At the SCAN level, Sc3In3GaN7 (space group R3m) (+1.5% biaxial strain in the (0001) plane) shows an electron effective mass of 0.34 m_e.
According to PBEsol+D3, wurtzite AlN (+1.6% uniaxial strain along [0001]) has an electron effective mass of 0.35 m_e.
At the LDA level, H2CdSnO4 (space group Pm, No. 6) shows an electron effective mass of 0.24 m_e.
At the LDA level, BAl3As4 (space group Amm2, No. 38) (+1.5% biaxial strain in the (100) plane) (remark: doubtful: the gap is so narrow that the bands may be inverted) shows an electron effective mass of 0.10 m_e.
At the GLLB-SC level, γ-Ge3N4 (space group Fd-3m) shows an electron effective mass of 0.18 m_e.
At the r2SCAN level, ilmenite-type LiAsO3 shows an electron effective mass of 0.54 m_e.
At the PBEsol level, Li2SbTaO6 (space group R3, No. 146) shows an electron effective mass of 0.67 m_e.
According to PBEsol+U, Cu2InGaO4 (space group P-3m1) has an electron effective mass of 0.39 m_e.